Computed values

surface reaction SiH3Cl_ad → SiH2Cl_ad + H_ad on Si-terminated NbSi2(10-12) in the presence of 9.1 coadsorbed Cl per nm², 1.53 nm² cell by RPBE//rev-vdW-DF2 (remark: the surface itself rearranges; the layer rearranges into a lower form than its reference; an adsorbed state may be short-lived; the layer has a lower arrangement that the search missed; counts from the reactant's rearranged layer; the top may be too high, as its layer is in a higher form than the reactant's; the search may have missed a lower arrangement of the layer; may include a further rebuilding of the surface; the barrier may be far too high, as the top wasn't joined to the reactant; no saddle, as the path falls straight to the products; the reactant is unbound in this method, so this means little) → activation energy along the proposed path, from the adsorbed reactant 1.01 eV
monoclinic HfO2 in P21/c, N on O's site next to Sc on Hf's site, charge -1, spin 1/2, on the O site with 4 Hf at a mean 2.20 Å, about C1 symmetry, nucleus: O with 3 Hf at 2.11 to 2.23 Å and 1 Sc at 2.22 Å, 2.75 Å from the atom with the most spin by r2SCAN on HSE06 geometries (remark: this charge is never the stable one; in a test radical the isotropic part was over 25% off the all-electron value) → ¹⁷O isotropic hyperfine coupling constant -10.5 MHz, ¹⁷O dipolar hyperfine coupling T (A∥ = a_iso + 2T) -5.29 MHz
diamond cubic elemental silicon, Al-N pair (Al_Si–N_Si), net spin 0 μB at charge 0 and 1 μB at charge -1 by r2SCAN meta-GGA (remark: such values missed their lab check) → lattice relaxation energy in charge state 0, starting from the relaxed structure of charge state -1 0.61 eV, S (q = 0, from the q = -1 geometry) 15, ħΩ (charge 0, 0/-1 configuration coordinate) 41 meV, lattice relaxation energy in charge state -1, starting from the relaxed structure of charge state 0 0.15 eV, S (q = -1, from the q = 0 geometry) 7.7, ħΩ (charge -1, 0/-1 configuration coordinate) 19 meV
the reaction Rh(C2H4)2(acac)* → Rh(C2H4)(acac)* + C2H4* on Rh(211) precovered with 7.9 O per nm², 1.78 nm² cell, acac: acetylacetonate by rev-vdW-DF2 (remark: this method missed its lab check on clean surfaces' barriers; the surface itself rearranges; DFT didn't follow the whole path) → E_TS − E_IS, with the adsorbed reactant as initial state 1.26 eV
non-crystalline In-Ga oxide of metal composition In:Ga = 1:2, O atom (neighbours Ga at 1.83 Å (which has 5 O), Ga at 1.93 Å (5 O), In at 2.16 Å (6 O)), defect-free, quenched sample 6, 1 eV broadening, energy scale calibrated to ZnO's measured peak by LAK with a full core hole on r2SCAN geometries (remark: not checked against measurements; a learned potential made the glass) → O K-edge absorption intensity at the top of peak 1 of 4 (as a cross section) 1.09 Mb, oxygen K-edge photoabsorption cross section at peak 2 of 4 1.01 Mb, O K-edge XAS peak height (absolute cross section, 3rd of 4 peaks) 0.76 Mb, O K-edge XAS peak cross-section (peak 4 of 4) 0.44 Mb
aqueous cleavage of the Si-O bond of Si(SiH3)3-OH (a cluster model of silicon) by F⁻, 3 further explicit waters, etchant at 1 mol/L, associative path by r2SCAN-D4/SMD//B3LYP-D4 (remark: this method missed its lab check; in ωB97M-V/SMD it lies below a neighboring minimum, so is no barrier from that side) → Gibbs free energy of TS2 (Si–O bond cleavage with 2 H transfers) relative to the separated reactants at 25 °C 73.1 kJ mol⁻¹
amorphous In-Ga-Zn oxide (In:Ga:Zn = 2:3:1), O atom (neighbours Ga at 1.94 Å (which has 5 O), In at 2.12 Å (6 O), Ga at 2.14 Å (5 O), In at 2.25 Å (5 O); 3.74 Å from the defect) at an O vacancy holding one H (charge +1; as H on metal; the missing O was bonded to 1 In and 2 Ga; nearest metals Ga at 1.8 Å, In at 2.2 Å, Ga at 2.5 Å, Ga at 3.4 Å and Ga at 3.8 Å) by r2SCAN ΔSCF (remark: not checked against measurements; a learned potential made the glass; without the cell's charged background, about 0.2 eV higher per unit of positive charge) → O 1s binding energy relative to the average for oxygen in the defect-free film -0.27 eV
pristine CoSi2(111) terminated by a complete Si–Co–Si triple layer, C atom (bonded to H and 2 C; one of 3 alike) of intact adsorbed NiCp2, coverage 0.91 per nm² by r2SCAN ΔSCF on r2SCAN+rVV10 geometries (remark: not checked against measurements; partly dissociated, with a bond stretched by over 18%) → shift in C 1s core ionisation energy (binding energy plus adsorbate-free surface work function) relative to carbon attached to 4 H in CH4 gas -1.79 eV, C 1s binding-energy shift excluding final-state relaxation, with the pre-adsorption surface work function added (reference: C bonded to 4 H in gas-phase CH4) 2.45 eV, final-state (FS) term of the C 1s CLS (ref. C bound to 4 H in CH4 gas, adsorbate-free surface WF added) -4.24 eV